crystal; symmetry; theory; remark; mixing energy relative to Sr2Cu2SSeF2 and Sr2Cu2OSeF2 in the P4mm structure [meV atom⁻¹]
Sr4Cu4SOSe2F4; I4mm; r2SCAN+D4; doubtful: it includes the strain energy of another functional's geometry; 3.126